Calculated properties

| Compound | Symmetry | Functional | Result |
|---|---|---|---|
| monoclinic Sc$_{2}$TiTe$_{4}$ | C2/m | r2SCAN+rVV10 | m$_{e}$* 0.84 m0 |
| Y2Pt6Al | C2/m | r2SCAN | average volume per atom 18.0 Å³ per atom |
| trigonal RbCu$_{3}$O$_{2}$ | P$\bar{3}$m1 | r2SCAN | elastic stiffness C11 46.4 GPa; elastic stiffness C12 20.9 GPa; elastic stiffness C13 10.5 GPa; elastic stiffness C33 23.7 GPa; elastic stiffness C44 6.5 GPa; elastic stiffness C14 3.1 GPa |
| Li2Cd3Br8 | C2/m | r2SCAN+rVV10 | convex hull distance ΔE$_{hull}$ 28 meV per atom; E$_{coh}$ 2.70 eV atom⁻¹; mass density 4.62 g/cm^3 |